Computed values

When the Hf_{Al}-N_{i} associate in AlN (charge +1, spin 1/2, about C1 symmetry, nucleus: Al with 4 N at 1.80 to 1.86 Å, 1.8 Å from the atom with the most spin) is calculated with DD-PBE0 on HSE06 geometries, the ²⁷Al C_Q is 5.92 MHz and the spin density integrated over the atom's Voronoi cell is 0.008 electrons.
We ran DD-PBE0 on HSE06 geometries on a Ta_{i} center in alpha-Al2O3 (charge +2, spin 1/2, about Ci symmetry, nucleus: Al with 6 O at 1.80 to 2.00 Å, 2.91 Å from the atom with the most spin, mean of 2 alike) (remark: this charge is never the stable one; the sign means little, as η is near 1) and found that its ²⁷Al C_Q is 3.26 MHz.
We ran r2SCAN on HSE06 geometries on the Al_{Hf}-Si_{Hf} associate in ordered Hf0.5Zr0.5O2 in No. 7 (polar orthorhombic phase, Hf and Zr in alternate (001) planes, charge 0, spin 1/2, about C1 symmetry, nucleus: Al with 6 O at 1.83 to 2.08 Å, part of the defect, 1.83 Å from the atom with the most spin) (remark: a lower, rearranged state exists) and found that its ²⁷Al C_Q is -7.57 MHz and its spin density integrated over the atom's Voronoi cell is -0.009 electrons.
When the Al_{Mg}-Sc_{Mg} associate in MgO (charge +1, spin 1/2, about C2v symmetry, nucleus: Al with 6 O at 1.93 to 1.99 Å, part of the defect, 3.02 Å from the atom with the most spin) is calculated with r2SCAN on HSE06 geometries, the ²⁷Al C_Q is 2.19 MHz and the spin density integrated over the atom's Voronoi cell is 0.013 electrons.
We ran PBEsol on HSE06 geometries on Al on Si's site next to Al on Si's site in Si2N2O in Cmc21 (charge 0, spin 1, about C1 symmetry, nucleus: Al with 1 O at 1.68 Å and 3 N at 1.79 to 1.89 Å, part of the defect, 1.86 Å from the atom with the most spin) and found that its ²⁷Al C_Q is -7.90 MHz and its spin density integrated over the atom's Voronoi cell is -0.001 electrons.
When the Al_{Hf}-Lu_{Hf} associate in m-HfO2 (charge -1, spin 1/2, about C1 symmetry, nucleus: Al with 6 O at 1.85 to 2.16 Å, part of the defect, 1.89 Å from the atom with the most spin) is calculated with HSE (remark: this charge is never the stable one), the ²⁷Al C_Q is -3.28 MHz, the η_Q is 0.43, the spin density integrated over the atom's Voronoi cell is -0.006 electrons, the PAW-sphere s spin population of the atom is -0.002 electrons, the net p-electron spin within the atom's projector augmented-wave sphere is -0.003 electrons and the integrated d spin density inside the atomic PAW sphere is -0.001 electrons.
When Al on Si's site next to Si on N's site in β-Si3N4 in P63/m (charge +1, spin 1/2, on the N site with 3 Si at a mean 1.73 Å, about C1 symmetry, nucleus: Al with 3 N at 1.77 to 1.79 Å and 1 Si at 2.49 Å, part of the defect, 2.49 Å from the atom with the most spin) is calculated with DD-PBE0 on HSE06 geometries (remark: this charge is never the stable one), the ²⁷Al C_Q is 24.7 MHz and the spin density integrated over the atom's Voronoi cell is 0.096 electrons.